Calculated properties

## ThSiC2 (I-42d, No. 122)
r2SCAN results
density: 8.42 g/cc
energy relative to competing phases: 292 meV/atom
energy of cohesion: 6.58 eV per atom

## AcLa2S4 (Cmcm, No. 63)
PBEsol results
rigidity modulus: 29 GPa
modulus of elasticity: 76 GPa